Simulation summary

RPBE//r²SCAN+rVV10 gives the (10-10) surface of GaN, capped with one OH per top-layer Ga and one H per top-layer N, after uptake of 6.1 HCl per nm² (surface area of 0.99 nm² per cell) (remark: a rebuilt layer, which a real surface needn't reach) a surface-modification-induced change in vacuum level relative to the electrostatic potential at the slab center of 1.17 eV.